Calculations on HgZnTe2 (space group R3m) with r2SCAN+D3(BJ)-ATM+SOC yield a volume of 31.3 Å³/atom.